Computed values

r2SCAN+D4 gives triclinic PCl$_{3}$ (P$\bar{1}$, triclinic) a mass density of 2.02 g/cm^3 and an energy relative to competing phases of -96 meV atom⁻¹.

r2SCAN gives monoclinic Li$_{3}$AuC$_{4}$ (C2/m, monoclinic) a mass density of 3.93 g/cm^3, an energy relative to competing phases of 298 meV atom⁻¹ and an atomization energy per atom of 4.73 eV/atom.

r2SCAN+U predicts that MnF2 (Aea2) has a mass density of 4.31 g/cm^3 and an energy relative to competing phases of 22 meV atom⁻¹. Measurements on MnF2 (tetragonal, P42/mnm) find a density of 3980 kg/m³ (298 K).

r2SCAN gives monoclinic La$_{2}$CuFeO$_{6}$ (P2$_{1}$/c, monoclinic) a mass density of 6.95 g/cm^3, an energy relative to competing phases of 15 meV atom⁻¹ and an atomization energy per atom of 5.88 eV/atom.

r2SCAN predicts that MnThF6 (Cmmm) has a mass density of 6.93 g/cm^3, an energy relative to competing phases of 56 meV atom⁻¹ and an atomization energy per atom of 5.61 eV/atom.

r2SCAN gives monoclinic Li$_{2}$GeO$_{3}$ (C2/m, monoclinic) a mass density of 4.45 g/cm^3, an energy relative to competing phases of -42 meV atom⁻¹ and an atomization energy per atom of 4.73 eV/atom. Experiment gives Li2GeO3 (Cmc21) a density of 3.53 g/cm³ (294 K).

r2SCAN gives tetragonal LiCaRu$_{2}$P$_{2}$ (P4mm, tetragonal) a mass density of 5.07 g/cm^3, an energy relative to competing phases of 31 meV atom⁻¹, an atomization energy per atom of 4.73 eV/atom and a DOS at E$_{F}$ of 0.26 per eV per atom.

r2SCAN gives orthorhombic LuYS$_{3}$ (Pnma, orthorhombic) a mass density of 5.26 g/cm^3, an energy relative to competing phases of 27 meV atom⁻¹ and an atomization energy per atom of 5.80 eV/atom.